Computed values

compound  symmetry  theory  formation enthalpy [eV/atom]
Ti6MoFe5 intermetallic  Immm  r2SCAN meta-GGA  -0.16